DFT results

We ran r2SCAN on Mg4Ga2Al5 (P2/m) and found that its imaginary dielectric function ε2 (interband only) at 0.5 eV is 197, its imaginary dielectric function ε2 (interband only) at 0.75 eV is 115, its imaginary dielectric function ε2 (interband only) at 1 eV is 61, its imaginary dielectric function ε2 (interband only) at 1.25 eV is 43, its imaginary dielectric function ε2 (interband only) at 1.5 eV is 34 and its imaginary dielectric function ε2 (interband only) at 2 eV is 22.
We ran r2SCAN on C15 Rh2Eu and found that its imaginary dielectric function ε2 (interband only) at 3 eV is 12 and its imaginary dielectric function ε2 (interband only) at 5 eV is 7.7.
We ran r2SCAN+rVV10 on tetragonal NbRb2Cl5F (I4mm) and found that its electron effective mass in the ab plane is 4.0 m_0 and its c-axis electron effective mass is 2.3 m_0.
When Ti6PtGa (Pm-3) is calculated with r2SCAN, the volume per atom is 16 Å^3/atom.
When Mn4O7F (P1) is calculated with HSE06, the maximum absolute site-projected moment within Mn spheres is 3.26 μB.
When monoclinic Na4CmO4 (C2/m) is calculated with r2SCAN shifted to the HSE06 gap, the n∞ is 1.87, the high-frequency dielectric constant ε∞ is 3.49, the index of refraction n for 589 nm light is 1.86, the optical birefringence (λ → ∞) is 0.243, the optical birefringence at 589 nm is 0.486 and the direct-transition absorption onset at α = 1 × 10⁴ cm⁻¹ is 1.87 eV.
We ran r2SCAN on rhombohedral BiHf2As (R3m) and found that its real permittivity ε′ at 633 nm is 7.3 and its ε″(633 nm) is 21.
When monoclinic C12H14N2O8S2 (P2_1/c) is calculated with r2SCAN+rVV10 shifted to the HSE06 gap, the refractive index at 589 nm for light polarized along b is 1.61, the n at 589 nm along the indicatrix axis 32° from the crystallographic c axis is 1.71 and the refractive index for 589 nm light polarised at an angle of 32° to the a-axis is 1.83.
When orthorhombic SnHf2 (Pnma) is calculated with r2SCAN, the DOS at the Fermi level is 0.65 per eV per atom.
We ran r2SCAN on orthorhombic CrY2SrN4 (Cmcm) and found that its elastic stiffness C11 is 268 GPa, its elastic stiffness C12 is 70.7 GPa, its elastic stiffness C13 is 74.0 GPa, its elastic stiffness C22 is 248 GPa, its elastic stiffness C23 is 74.1 GPa and its elastic stiffness C33 is 270 GPa.
When monoclinic Ga2InLa8 (C2/m) is calculated with r2SCAN, the imaginary dielectric function ε2 (interband only) at 3 eV is 9.3 and the imaginary dielectric function ε2 (interband only) at 5 eV is 4.6.
When monoclinic Mn2BiSrO6 (Cm) is calculated with r2SCAN+U, the intraband plasma frequency is 3.15 eV, the RMS Fermi velocity is 6.37 ×10⁵ m/s, the ρλ is 31.9 ×10⁻¹⁶ Ω m², the lowest free-carrier plasma energy is 3.00 eV, the maximum plasma frequency is 3.39 eV and the resistivity scaling figure of merit ρλ for the best axis is 30.6 ×10⁻¹⁶ Ω m².